Tl$_{2}$AgLuCl$_{6}$ in P-1 by r2SCAN+rVV10 => mean Bader basin volume (Tl) 32.2 Å³, mean Bader basin volume (Ag) 18.6 Å³, mean Bader basin volume (Lu) 13.0 Å³, mean Bader basin volume (Cl) 29.4 Å³
C$_{14}$H$_{12}$Cl$_{2}$N$_{2}$ in P2$_{1}$/c by r2SCAN+rVV10 => mean Bader basin volume (C) 10.2 Å³, mean Bader basin volume (H) 6.2 Å³, mean Bader basin volume (N) 12.9 Å³, mean Bader basin volume (Cl) 28.6 Å³
La$_{2}$Ni$_{3}$AuSi$_{4}$ in P-4m2 by r2SCAN => mean Bader basin volume (La) 19.8 Å³, mean Bader basin volume (Ni) 14.7 Å³, mean Bader basin volume (Au) 21.9 Å³, mean Bader basin volume (Si) 15.7 Å³
CmAsO$_{4}$ in I4$_{1}$/a by r2SCAN => mean Bader basin volume (Cm) 16.4 Å³, mean Bader basin volume (As) 7.0 Å³, mean Bader basin volume (O) 13.0 Å³
ScPt2Si3 in C2/m by r2SCAN => mean Bader basin volume (Sc) 11.3 Å³, mean Bader basin volume (Pt) 23.8 Å³, mean Bader basin volume (Si) 13.1 Å³
Hf$_{5}$ZrN$_{6}$ in C2/m by r2SCAN => mean Bader basin volume (Hf) 11.1 Å³, mean Bader basin volume (Zr) 11.8 Å³, mean Bader basin volume (N) 12.2 Å³
Y$_{5}$Mg$_{4}$Al in P4/mmm by r2SCAN => mean Bader basin volume (Y) 22.4 Å³, mean Bader basin volume (Mg) 29.9 Å³, mean Bader basin volume (Al) 36.1 Å³
Mg$_{3}$Ga$_{2}$ in Immm by r2SCAN => mean Bader basin volume (Mg) 7.8 Å³, mean Bader basin volume (Ga) 38.4 Å³
La$_{3}$Ag$_{3}$Zn$_{8}$ in Immm by r2SCAN => mean Bader basin volume (La) 22.8 Å³, mean Bader basin volume (Ag) 21.4 Å³, mean Bader basin volume (Zn) 18.2 Å³
MnRu$_{5}$ in P-62m by r2SCAN => mean Bader basin volume (Mn) 9.9 Å³, mean Bader basin volume (Ru) 14.1 Å³
MoOF in P3m1 by r2SCAN+U+rVV10 => mean Bader basin volume (Mo) 13.8 Å³, mean Bader basin volume (O) 12.8 Å³, mean Bader basin volume (F) 11.5 Å³
CaNiCu in Imma by r2SCAN => mean Bader basin volume (Ca) 13.0 Å³, mean Bader basin volume (Ni) 17.6 Å³, mean Bader basin volume (Cu) 17.0 Å³
monoclinic Ba1 Fe4 Lu1 O7 in P2_1, no. 4 by r2SCAN+U => mean Bader basin volume (Ba) 24.0 Å³, mean Bader basin volume (Lu) 12.0 Å³, mean Bader basin volume (Fe) 10.8 Å³, mean Bader basin volume (O) 14.1 Å³
Mn$_{2}$FeCoP$_{2}$ in Pmc2$_{1}$ by r2SCAN => mean Bader basin volume (Mn) 10.1 Å³, mean Bader basin volume (Fe) 10.3 Å³, mean Bader basin volume (Co) 10.5 Å³, mean Bader basin volume (P) 14.5 Å³
Na$_{2}$Sc$_{2}$Sb$_{2}$O in I4/mmm by r2SCAN => mean Bader basin volume (Na) 10.2 Å³, mean Bader basin volume (Sc) 11.1 Å³, mean Bader basin volume (Sb) 50.1 Å³, mean Bader basin volume (O) 15.1 Å³
LaMnB$_{4}$ in Pbam by r2SCAN => mean Bader basin volume (La) 17.6 Å³, mean Bader basin volume (Mn) 10.4 Å³, mean Bader basin volume (B) 9.5 Å³